Computed values

orthorhombic Ag3CuRu2 (space group Amm2), +0.75% (001) biaxial strain; LDA; net magnetic moment: 0.00 μB/atom
tetragonal HfInZr2 (space group P4/mmm); PBEsol; elastic constant C33: 156.4 GPa; elastic constant C44: 82.35 GPa; Poisson's ratio (Hill average): 0.275; longitudinal speed of sound in a polycrystal: 4.458 km/s; transverse speed of sound in a polycrystal: 2.485 km/s; elastic Debye temperature: 297.4 K
La12PdAuIn4 (space group P-62m), -0.75% biaxial strain in the (0001) plane; r2SCAN; volume: 31.9 Å³/atom
orthorhombic CuHf6Mo (space group Pmmm), constrained to the Ti6MoCu lattice; BEEF-vdW; calculated band gap: 0.00 eV
tetragonal AuRhVZn (space group I-4m2); PET-OMat-S (machine-learned potential); formation energy: -0.21 eV/atom
trigonal BiO6Ru2 (space group P-31m); OFR2; reflectance at 589 nm: 19.86 %; refractive index at 589 nm: 2.420; extinction coefficient at 589 nm: 0.618; refractive index at 193 nm: 1.859; extinction coefficient at 193 nm: 1.664
cubic Br6CsKMo (space group F-43m), constrained to the CsKUBr6 lattice; PBEsol+SOC; calculated band gap: 0.00 eV
monoclinic Ag3Cl5 (space group C2/m), +3% uniaxial deformation along [010], cell otherwise fixed; PBEsol; calculated band gap: 0.00 eV
monoclinic Al3As4In3P2 (space group Cm), at 0.5 gigapascals; r2SCAN; volume: 24.4 Å³/atom
monoclinic CuNi3Pd2Sn2 (space group Pm); r2SCAN; formation energy: -0.19 eV/atom
trigonal BiHInK (space group P3m1); r2SCAN+D3(BJ); calculated band gap: 0.42 eV
NbWS5 (space group P21/m); r2SCAN+rVV10; mean distance from the S site to its first shell of neighbours: 2.443 Å
trigonal Cd5S3Se3Zn (space group P3m1), -0.75% (10-10) biaxial strain; Stillinger-Weber (force field); energy relative to the unstrained cell: 1.111 meV/atom; mean in-plane stress, positive in tension: -0.944 GPa
orthorhombic AlAsO4 (space group C2221), -1% (001) biaxial strain; HSE06+BSE; binding energy of the lowest direct exciton: 1.750 eV; refractive index at 589 nm with excitons: 1.627; vs measured: unstrained AlAsO4 (trigonal, P3121): refractive index 1.596 (at 589.6 nm)
Hf3PtSe8 (space group P-3m1), -4.5% biaxial strain in the (0001) plane, other dimensions held; r2SCAN+D3(BJ); mean distance to the nearest neighbour: 2.586 Å; shortest distance from Hf to its first shell of neighbours: 2.621 Å; longest distance from Hf to its first shell of neighbours: 2.622 Å
tetragonal Li2MgS4Ti (space group I-4); mBEEF; mean electron effective mass: 2.51 m_e